compound & system & theory & remark & adsorption energy for molecular (undissociated) adsorption, negative if favorable [eV] \\
\hline
bare Mo(110) slab & Mo(CO)6 adsorbed on a full inhibitor layer of acetylacetone (enol) (bound by Hacac → C5H7O2* + ½ H2; 3.3 per nm²), 1.54 nm² surface unit cell & r2SCAN+rVV10 & not checked against measurements & -0.47 \\
amorphous SiO$_{2}$ with 4.1 OH per 100 Å² of surface & TaCl5 adsorbed, 1.45 nm² surface unit cell & r2SCAN+rVV10 & not checked against measurements; one patch of a glass that a learned potential made; the slab has a lower form & -1.22 \\
bare Ru(0001) slab & bis(ethylcyclopentadienyl)ruthenium adsorbed on a full inhibitor layer of 1-hexyne (bound by BuCCH → C6H9* + ½ H2; 6.3 per nm²), 1.57 nm² surface unit cell & rev-vdW-DF2//r2SCAN+rVV10 & not checked against measurements & -0.53 \\
bare W(110) slab & pentakis(dimethylamido)tantalum adsorbed on a full inhibitor layer of acetylacetone (enol) (bound by Hacac → C5H7O2* + ½ H2; 2.7 per nm²), less one molecule per cell,, 1.48 nm² surface unit cell & optB88-vdW//r2SCAN+rVV10 & not checked against measurements & -1.19 \\
bare Cu(111) slab & MoCl5 adsorbed on a full inhibitor layer of 3-hexyne (bound by hexyne → C6H9* + ½ H2; 2.7 per nm²), 1.48 nm² surface unit cell & rev-vdW-DF2//r2SCAN+rVV10 & not checked against measurements & -1.51 \\
amorphous Al$_{2}$O$_{3}$ with 7.2 OH per 100 Å² of surface & MoO2Cl2 adsorbed on a full inhibitor layer of 1,2-ethanedithiol (bound by ethanedithiol + OH* → C2H5S2* + H2O; 2.7 per nm²), less one molecule per cell,, 1.11 nm² surface unit cell & r2SCAN+rVV10 & not checked against measurements; one patch of a glass that a learned potential made; the slab has a lower form & -1.46 \\
clean TiN(100) & (1-ethyl-1,4-cyclohexadiene)(ethylbenzene)ruthenium adsorbed on a full inhibitor layer of bis(dimethylamino)dimethylsilane (bound by SiMe2(NMe2)2 → SiC4H12N* + C2H6N*; 1.1 per nm²), less one molecule per cell,, 1.78 nm² surface unit cell & optB88-vdW//r2SCAN+rVV10 & not checked against measurements & -1.34 \\
amorphous Si$_{3}$N$_{4}$ film surface with NH$_{2}$ and NH site densities of 4.3 and 4.3 nm⁻², respectively & hexafluoroacetylacetone (enol) adsorbed, 1.16 nm² surface unit cell & r2SCAN+rVV10 & not checked against measurements; one patch of a glass that a learned potential made; the slab has a lower form & -0.87 \\
amorphous HfO$_{2}$ with 6.7 OH per 100 Å² of surface & tricarbonyl(trimethylenemethane)ruthenium adsorbed, 1.19 nm² surface unit cell & HSE06-D3(BJ)//r2SCAN+rVV10 & not checked against measurements; one patch of a glass that a learned potential made & -1.07 \\